Within PBEsol ΔSCF on r2SCAN+rVV10 geometries, a surface In atom (bonded to 4 O, and to O of the adsorbate; 1.1 Å below the adsorbate-free surface's top heavy atom) beside reacted acetic acid (split into C2H3O2 (on In and Zn) and H (on O)) on clean amorphous InGaZnO4 (adsorbed at an areal density of 0.86/nm²) (remark: its lab check passed, but had no case like this; one small patch, and a learned potential made the glass; other products may be lower) is found to have a binding energy offset of the indium 3d5/2 photoemission peak from the substrate's own peak of 0.47 eV.